At the PBEsol on r²SCAN geometries level, slip by 1/6[11-2] on (111) in Pt [Fm-3m] (under 2% compressive biaxial strain in the plane) (remark: not checked against measurements; the energy rises all the way to the end) shows a γ_usf with in-plane atomic positions held fixed and relaxation along the plane normal of 240 mJ/m².